First-principles data

With DFT-PBEsol, we obtain for MgO in Fm-3m (at 3 GPa) a lattice constant a of 4.191 Å, a density of 3.637 g/cm³, a mean distance to the nearest neighbour of 2.095 Å, a shortest distance from Mg to its first shell of neighbours of 2.095 Å, a longest distance from Mg to its first shell of neighbours of 2.095 Å and a change in volume of -1.819 %. Experimentally, MgO (periclase, Fm-3m) at ambient pressure has a density of 3.58 g/cm³ (298 K). Experimentally, MgO (rock salt, Fm-3m) at ambient pressure has a = 4.216 Å (powder, 298 K, X-ray diffraction).